Computed values

We ran r²SCAN on TaNb5N6 [P-6m2, no. 187] and found that its density of states within about 0.4 eV of the Fermi energy is 0.181 states/eV per atom. When TaPt3S6Se2 [P2/m, no. 10] is calculated with optB88-vdW (remark: doubtful: the average over energy may be far from the value at the Fermi level itself, and can even change the other way), the density of states within about 0.4 eV of the Fermi energy is 0.329 states/eV per atom. When Cr5Te8 [P-3m1, no. 164] ((0001)-plane biaxial strain: +2%) is calculated with PBE, the density of states within about 0.4 eV of the Fermi energy is 0.458 states/eV per atom, the spin polarisation in the vicinity of the Fermi level is 65.02 %, the largest local magnetic moment (spin contribution) is 3.035 μ_B, the E_strain is 4.900 meV atom⁻¹ and the average in-plane stress (tensile positive) is 1.455 GPa. We ran PBE+D3(BJ) on WMo2ReS8 [P3m1, no. 156] ((0001)-plane biaxial strain: +0.5%) and found that its density of states within about 0.4 eV of the Fermi energy is 0.259 states/eV per atom, its spin polarisation in the vicinity of the Fermi level is 13.98 %, its largest local magnetic moment (spin contribution) is 0.307 μ_B, its E_strain is 0.224 meV atom⁻¹ and its average in-plane stress (tensile positive) is 0.941 GPa.